Crystal & Space group & Case & Functional & a-axis length [Å] & Unit cell dimension b [Å] & Cell length c [Å] & Average nearest-neighbor distance at the 6-coordinate dopant site [Å] & Relative change in volume per atom [%] \\
\hline
SrCaHf$_2$O$_6$ & Imm2 & In atom occupying a Hf lattice site, 1 in 6 & DFT-r2SCAN & 5.762 & 8.063 & 5.749 & 2.138 & 0.623 \\